Calculated properties

Calculations on the initial uptake of bis(ethylcyclopentadienyl)ruthenium after the inhibitor 3-hexyne (100 Pa; a full layer wherever it stays) on bare Mo(110) versus methylated amorphous SiO$_{2}$ (a model of SiOCH), with 2.8 Si-CH$_{3}$ and 1.4 OH per nm² (precursor at 10 Pa) with transition-state theory on optB88-vdW//r²SCAN+rVV10 (no better than guessing on published processes) (remark: r2SCAN+rVV10 missed its lab check on sticking probabilities; first steps on ideal surfaces, not a film's selectivity; one patch of a glass that a learned potential made; the slab may have a lower form; this approach missed its lab check on selectivity; uptake on Mo(110) is rough; uptake on SiOCH may be too high) yield a log10 of the uptake selectivity for Mo(110) over SiOCH (ratio of rates) at 250 °C of -0.3 and a log10 of the uptake selectivity for Mo(110) over SiOCH (ratio of rates) at 350 °C of -1.1.